I-doped In₂O₃ (Ia-3, 9.5×10²⁰ cm⁻³, 2.08% of O sites substituted) (neutral dopants in a periodic supercell, undoped r2SCAN lattice parameters, without SOC) was studied in TASK on r2SCAN geometries (remark: the same calculation in HSE06 missed its lab check), where its band-filling shift of the absorption edge for as many electrons in the rigid bands of the dopant-free host equals 1.128 eV, its m*_opt (undoped host, rigid bands, same electron concentration) equals 0.397 mₑ and its bare plasma energy for the same number of electrons in the rigid bands of the undoped host equals 1.82 eV.